First-principles data

GGA-PBEsol run on Rh (Fm-3m), niobium atoms randomly occupying rhodium lattice sites, defect-to-lattice-site ratio 5.8:100 finished: density of states at the Fermi level = 1.2 states/(eV atom)
DD-RSH-CAM run on ordered AlSb0.5As0.5 (P-4m2), interstitial boron, atomically ordered alloy (remark: a lower state may be missing; this method missed its lab check) finished: most positive thermodynamically stable charge state = 1 e, lowest stable charge state = -1 e
RPBE run on a 6-atom Nb cluster on bare TiN(111), ending in Ti, lowest form found, unreacted with the surface (remark: the same calculation in r2SCAN+rVV10 missed its lab check; a larger cell may hold a lower, longer shape; the slab's magnetism may be an artefact) finished: ΔE per atom relative to bulk metal = 0.56 eV, average energy per atom needed to remove all atoms of the cluster from the surface to vacuum as free atoms = 5.82 eV, energy cost of dividing into two surface-bound clusters with 4 and 2 atoms = 0.74 eV, energy cost of dividing into two surface-bound clusters with 3 and 3 atoms = 1.12 eV
r²SCAN on HSE06 geometries run on wurtzite AlN (P63mc), Be on Al's site next to a vacancy of N, charge -1, spin 1/2, about Cs symmetry, nucleus: N with 4 Al at 1.86 to 1.94 Å, 4.78 Å from the atom with the most spin, mean of 2 alike (remark: the sign means little, as η is near 1) finished: ¹⁴N nuclear quadrupole coupling constant = 0.22 MHz
r2SCAN meta-GGA run on 4H-SiC, substitutional titanium impurity at the silicon site adjacent to carbon on the silicon site, most stable geometry for each charge state (remark: not checked against measurements) finished: E(0/−) - E_VBM = 2.49 eV, pressure coefficient of the (0/-1) charge transition level with respect to the valence band edge = 10 meV/GPa, pressure coefficient of the (0/-1) transition level relative to the conduction band, as depth below the CBM = -7 meV/GPa
PBEsol on HSE06 geometries run on cubic diamond (C), chromium on a lattice site, charge 0, spin 1, about Td symmetry, nucleus: C with 3 C at 1.50 to 1.51 Å and 1 Cr at 1.78 Å, 1.78 Å from the atom with the most spin, mean of 4 alike finished: isotropic ¹³C hyperfine coupling constant = -13.8 MHz, anisotropic ¹³C HFC A_aniso (A∥ = A_iso + 2A_aniso) = 0.13 MHz, Voronoi spin population of the atom = -0.006 electrons
HISS run on monoclinic ZrO2 (P21/c), interstitial Zr, net spin 1 μB at charge +3 and 0 μB at charge +2 (remark: this method missed its lab check) finished: E(3+/2+) - E_VBM = 4.41 eV, E_CBM - E(3+/2+) = 1.72 eV
LAK on r²SCAN geometries run on amorphous In-Zn oxide (In:Zn = 2:1), Zn atom (bonded to 4 O at 1.91 to 1.98 Å), defect-free, quenched sample 6 (remark: such values missed their lab check; a learned potential made the glass) finished: electric quadrupole interaction constant C_Q(⁶⁷Zn) = 22.5 MHz
r2SCAN meta-GGA run on B diffusion in bulk Cu (remark: this method missed its lab check) finished: E_mig (interstitial B) = 0.96 eV
r²SCAN+rVV10 run on bilayer of GaSe-type GaInSe2 (Se-Ga-In-Se from the bottom) on ZrSe2 with its upper layer shifted 7/12 of the cell's long diagonal from AbC CaaC stacking, site letters ordered from the bottom, upper-case letters for anions, strained to a shared in-plane lattice, AbC AbbA configuration at 1/3 (remark: not checked against measurements) finished: energy relative to AbC AbbA stacking = 21.69 meV per unit cell, interlayer separation measured between the facing planes of atoms = 3.294 Å, change in electrostatic potential from the bottom vacuum to the top vacuum = -255.7 mV
LAK on r²SCAN geometries run on amorphous In-Ga-Zn-O (In:Ga:Zn = 1:3:2), Zn atom (bonded to 4 O; 2.62 Å from the defect) at interstitial H (charge +1; as a hydroxyl; nearest metals Ga at 2.4 Å, Ga at 2.5 Å, Ga at 2.5 Å, Zn at 2.6 Å and In at 3.1 Å) (remark: such values missed their lab check; a learned potential made the glass; the sign means little, as η is near 1) finished: electric quadrupole interaction constant C_Q(⁶⁷Zn) = -14.6 MHz
TASK on r²SCAN geometries run on AlN (space group P63mc) doped with 3.0×10²¹ cm⁻³ Te (6.25% of the N sublattice), periodic neutral impurities, r2SCAN lattice of the undoped host, spin-orbit coupling neglected (remark: not checked against measurements; the structure may be peculiar to so small a cell) finished: calculated centroid of the second-lowest majority-spin impurity band in the band gap, measured from the valence band maximum = 0.82 eV, calculated onset of the second-lowest majority-spin impurity band in the band gap above the VBM = 0.14 eV, calculated E_max of the second-lowest majority-spin gap-state band above the VB edge = 1.38 eV, filling of the second-lowest spin-majority impurity band within the gap = 100 %, fraction of the second-lowest majority-spin impurity band in the gap localized on Te = 47 %, contribution of the neighbors of Te to the second-lowest majority-spin impurity band in the gap = 11 %